DFT results

Formula	Symmetry	System	Theory	Remark	Result
2H-AlN	-	H in an interstitial position next to a Mg-for-Al substitution, charge -1, spin 1/2, about Cs symmetry, nucleus: Al with 4 N at 1.87 to 1.90 Å, 4.0 Å from the atom with the most spin	r2SCAN on HSE06 geometries	this charge is never the stable one; the isotropic part lacks core polarization	isotropic ²⁷Al HFCC 28.4 MHz; ²⁷Al anisotropic hyperfine constant b (A∥ = a + 2b) 2.34 MHz
cubic diamond (C)	-	Co substitutional, net spin 1 μB at charge 0 and 2 μB at charge -1	DFT-r2SCAN	this method missed its lab check	E(1-/0) - E_VBM 2.96 eV; E_CBM - E(1-/0) 1.40 eV
surface reaction Al(CH3)3(a) → Al(CH3)2(a) + CH3(a) on Al-terminated Al3Ti(110) with Br preadsorbed at 8.6 atoms nm⁻²	-	1.4 nm² cell	optB88-vdW//rev-vdW-DF2	the same calculation in rev-vdW-DF2 missed its lab check on clean surfaces' barriers; the surface itself rearranges; the layer rearranges into a lower form than its reference; an adsorbed state may be short-lived; it may split as it lands; the layer has a lower arrangement that the search missed; counts from the reactant's rearranged layer; the top may be too high, as its layer is in a higher form than the reactant's; may include a further rebuilding of the surface	Ea from the adsorbed reactant 0.77 eV
SiO2(101) (α-cristobalite, 4.9 single silanols/nm²)	-	reaction O-BCl2* + H2 → O-BHCl* + HCl (co-reactant's ligand exchange; following O-H* + BCl3 → O-BCl2* + HCl; the grafted B is bonded to one O of the surface), 1.63 nm² cell	RPBE//r2SCAN+rVV10	r2SCAN+rVV10 missed its lab check on barriers	activation energy Ea measured from the adsorbed state 1.48 eV; energy of the activated complex with the isolated reactants taken as zero 1.53 eV; reverse barrier from the adsorbed products 1.21 eV; overall barrier height including desorption, max(Ej − Ei) over all states i and later states j 1.53 eV
bare Rh(111) surface	-	C atom (in C8H13Pt; bonded to 3 H and C) of the adsorbed product of the step Pt(MeCp)Me3 → Pt(MeCp)Me2* + Me*, coverage 1.01 per nm²	RPBE ΔSCF on r2SCAN+rVV10 geometries	its lab check passed, but had no case like this; the product may have lower forms	C 1s binding energy (referenced to the Fermi level, calibrated to one measured line) 284.45 eV
nonpolar orthorhombic Hf0.5Zr0.5O2 (011) surface, space group Pbcn	-	with water at a chemical potential of -1.5 eV from a free molecule's energy at 0 K, lowest termination found	r2SCAN+rVV10	not checked against measurements	H2O surface density 5.2 H2O per nm²
clean 2×1-reconstructed Ge(001) surface	-	band of the Ge-Si stretch of SiH bonded to two Cl and Ge (one mode per cell) at the reacting site after the step SiH2Cl2(g) → SiHCl2* + H* (at the two atoms of one dimer (bare Ge and bare Ge)), 2.6 nm² cell	rev-vdW-DF2	the product may have lower forms	harmonic vibrational frequency 335 cm-1
H_i in low-density a-InGaZnO4 (ρ = 4.75 g/cm³)	-	168-atom sample no. 4, Fermi level at the conduction band minimum, against ½H2	HSE06 (relaxed in HSE06)	a learned potential made the glass; the activation energy is too high, to judge by measurements	formation energy of the most stable site plus percolation barrier for migration, charge +1 0.27 eV
La on Ru's site in a stack of amorphous Al2O3 between Ru(0001) electrodes	-	in the electrode's outer plane at interface 1, at a site bonded to 1 O + 9 Ru, 10.5×10¹³ per cm²	DFT-PBEsol	one site in one model	net atomic charge of La from Bader analysis 1.35 e
amorphous In-Ga-Zn oxide (In:Ga:Zn = 2:1:3)	-	Ga atom (bonded to 5 O at 1.81 to 2.24 Å), defect-free, quenched sample 5	LAK on r2SCAN geometries	such values missed their lab check; a learned potential made the glass	⁷¹Ga quadrupolar coupling constant C_Q -28.7 MHz
baddeleyite (ZrO2)	-	Sc-for-Zr substitution next to a Nb-for-Zr substitution, in its lowest form at each charge	DFT-r2SCAN	the pair may not be bound; the supercell may bias an open shell's anisotropy; not checked against measurements	lowest eigenvalue of the elastic dipole tensor in charge state -2, with the Fermi level at the VBM (positive for lattice expansion) -2.5 eV; median eigenvalue of Pij for q = -2 and EF = Ev (positive = lattice expansion) -1.1 eV; elastic dipole tensor, max. principal value (q = -2, EF at VBM, > 0 for expansion) 7.6 eV
amorphous In-Ga-Zn oxide (In:Ga:Zn = 5:1:6)	-	In atom (bonded to 5 O at 2.07 to 2.24 Å), defect-free, quenched sample 6	r2SCAN with semicore states	such values missed their lab check, which had only other elements; a learned potential made the glass	QCC C_Q for In-115 -164 MHz
α-Al2O3	-	Si-for-Al substitution next to a Mg-for-Al substitution, charge +1, spin 1/2, about C1 symmetry, nucleus: Mg with 6 O at 1.93 to 2.33 Å, part of the defect, 2.33 Å from the atom with the most spin	PBEsol on HSE06 geometries	-	²⁵Mg NQCC 8.09 MHz; Voronoi spin population of the atom 0.004 electrons
interstitial O near the interface of amorphous HfO2 on amorphous Al2O3	-	5.5 Å into the amorphous Al2O3 from interface 1, bonded to 1 Al + 1 O at charge +1, bonded to 3 Al at charge -2	DFT-HSE06	one site in one model	total spin magnetisation in charge state -1 1 Bohr magnetons; distance from the O atom to its nearest bonded neighbor, Al, in the -1 charge state 1.775 angstrom; intrinsic atomic orbital (IAO) partial charge of O in charge state -1 -0.77 e; largest atomic Hirshfeld spin population, on O, charge state -1 0.64 Bohr magnetons
wurtzite ZnO	P63mc	H in an interstitial position next to a Zn vacancy defect, net spin 1 μB at charge 0 and 0 μB at charge -1	HISS	-	mass-weighted structural difference ΔQ = (Σ mi ΔR_i²)^½ between charge states 0 and -1 2.95 amu^½ Å; largest atomic displacement between the 0 and -1 charge states 0.19 angstrom
wurtzite GaN	-	O-for-N substitution next to a Mn-for-Ga substitution, charge +1, spin 2, about Cs symmetry, nucleus: Ga with 4 N at 1.93 to 1.95 Å, 3.23 Å from the atom with the most spin, mean of 2 alike	DD-PBE0 on HSE06 geometries	-	e²qQ/h for ⁶⁹Ga -3.81 MHz; Voronoi spin population of the atom 0.013 electrons